c-Si, tin-hydrogen pair (Sn_Si–H_i), charge 0, spin 1/2, about C3v symmetry, nucleus: Si with 4 Si at 2.35 to 2.36 Å, 3.95 Å from the atom with the most spin, mean of 3 alike / HSE06 (remark: this charge is never the stable one; sensitive to the k-mesh; the isotropic part lacks core polarization) / A_iso(²⁹Si): -11.1 MHz / anisotropic ²⁹Si hyperfine constant b (A∥ = a + 2b): -3.14 MHz